First-principles data

| Compound | Symmetry | System | Theory | Remark | Result |
|---|---|---|---|---|---|
| K2InBiCl6 | R3, #146 | applied [11-20]–[0001] shear of +3.38% | HSE06 | - | theoretical smallest direct gap 3.072 eV |
| Sr2CdSb2 | Cmc21 | +1% uniaxial strain along [001], other dimensions held | HSE06 | - | mean nearest-neighbour distance 3.075 Å; minimum first-shell distance around Sb 2.873 Å; longest Sb–X distance (X = first-shell neighbor) 3.450 Å |
| Cu2SiSe3 | Imm2, #44 | pressurized to 0.5 GPa | PET-OMat-S (machine-learned potential) | - | volume 21.2 A^3/atom |
| BeZnTe2 | Pmn21, #31 | - | WC | - | harmonic mean of the directional hole effective masses 0.284 m₀ |
| CaIr2Al3 | P4/mmm | - | HISS | - | lowest optical phonon frequency at Γ (imaginary shown as negative) 82.06 cm^-1 |
| MgAuP | P4/nmm, #129 | - | PET-MAD-S 1.6 (machine-learned potential) | without LO-TO splitting | maximum zone-center phonon frequency (no LO-TO splitting) 364 cm^-1 |
| NaRa2O6I | Fm-3m, #225 | - | r²SCAN | - | lattice constant a 8.496 Å; calculated density 7.561 g/cc; mean nearest-neighbour distance 2.162 Å |
| RbPCl6 | C2/m, #12 | - | r²SCAN | - | volume 28.8 A^3/atom |